First-principles data

substitutional Cl at the O site in low-density amorphous InGaZnO4 (ρ = 5.24 g/cm³), EF at the CBM, chemical potentials referenced to ½Cl2 and ½O2 / HISS (remark: a learned potential made the glass; not checked against measurements; some of its traps are shallow in r2SCAN, and may ionise in a larger cell) / standard deviation of the defect formation energy across sites (q = -1): 0.41 eV